Computed values

PET-OMat-S (machine-learned potential) gives the (110) face of Fe₃Pt₂Pd [P4/mmm] (7.6 Å thin film) a surface energy σ of 2.08 J m⁻².
GGA-PBEsol predicts that the (010) face of IrIn [C2/m] (8.9 Å thin film) has a surface energy σ of 1.36 J m⁻².
PET-OMAD-S (machine-learned potential) gives the (010) surface of Al5P2As2Sb [Cm] (4.0 Å film) a surface energy σ of 0.68 J m⁻².
SCAN+rVV10 gives the (100) face of Ta₄Cr [I4/m] (7.2 Å thin film) (remark: doubtful: it includes the strain energy of another functional's geometry) a surface energy σ of 3.25 J m⁻².